{"formula": "Y2Pt3PdGa2", "sg": "P3m1", "case": "neutral Y-on-Pt antisite (next to 3 Ga, 1 Pd, 3 Pt and 4 Y), 32-atom cell", "xc": "r2SCAN", "avg. 1NN radial relaxation around the defect (+ outward, − inward) [Å]": 0.101, "maximum host-atom displacement Δr_max [Å]": 0.305}
{"formula": "CsCuZrSe₃", "sg": "No. 63", "case": "neutral cesium monovacancy, 36-atom cell", "xc": "r2SCAN", "avg. 1NN radial relaxation around the defect (+ outward, − inward) [Å]": -0.027, "maximum host-atom displacement Δr_max [Å]": 0.216}
{"formula": "Ti₄RhCo", "sg": "No. 123", "case": "neutral cobalt antisite on the titanium site (next to 4 Co, 1 Rh and 9 Ti), 24-atom cell", "xc": "PBEsol", "avg. 1NN radial relaxation around the defect (+ outward, − inward) [Å]": -0.023, "maximum host-atom displacement Δr_max [Å]": 0.162}
{"formula": "CrPd₁₄Te", "sg": "No. 123", "case": "neutral palladium monovacancy (site 5 of 5), 32-atom cell", "xc": "PBEsol", "avg. 1NN radial relaxation around the defect (+ outward, − inward) [Å]": -0.049, "maximum host-atom displacement Δr_max [Å]": 0.104}